| Compound | Space group | Functional | Refractive index at long wavelengths | Electronic permittivity | Refractive index at 589 nm | Birefringence at long wavelengths | Birefringence at 589 nm | Onset of direct absorption at 1 per μm [eV] |
|---|---|---|---|---|---|---|---|---|
| Br4 I2 Os1 Rb2 | #69 | r²SCAN+rVV10 shifted to the HSE06 gap | 2.16 | 4.66 | 2.62 | 0.198 | 0.715 | 2.23 |